We ran r2SCAN+rVV10 on (cyclopentadienyl)tris(dimethylamido)hafnium adsorbed on clean W(110) (lateral cell area: 1.13 nm²) (remark: crowded by its periodic images; the adsorbed molecule has a nearly broken bond) and found that its d_min(C_molecule–W_surface) is 2.14 Å, its d_min(Hf_molecule–W_surface) is 2.99 Å, its d_min(N_molecule–W_surface) is 2.31 Å, its maximum Hf-C bond elongation upon adsorption is 89 % and its q_Bader of the adsorbed molecule is -1.42 e.